DFT results

Within rev-vdW-DF2, the reaction CH3CH2I* → C2H5* + I* on Ru(0001) precovered with 2.0 CH2CHCHCH2 per nm² (1.02 nm² cell) (remark: this method missed its lab check on clean surfaces' barriers; the barrier may be too low, as DFT didn't follow the whole path; any barrier to entering the layer is left out) is found to have a TS energy vs. gas-phase reactant of -1.02 eV.